First-principles data

cubic wolfram (W) [Im3̄m], kink in the [1̄11]-oriented step on the (211) surface, unreconstructed, from vicinal (15 5 8) and (15 7 10) slabs (kink spacing 8.2 Å, terrace widths 10.7 and 11.7 Å), averaged over the two kink types / PBEsol (remark: the same calculation in r2SCAN+rVV10 missed its lab check; not converged with the slab's thickness or the k-mesh) / kink energy: 418 meV / estimated mean kink–kink distance for noninteracting thermal kinks at T = 25 °C: 1.6e+06 nm / estimated mean kink–kink distance for noninteracting thermal kinks at T = 200 °C: 3900 nm / estimated mean kink–kink distance for noninteracting thermal kinks at T = 400 °C: 190 nm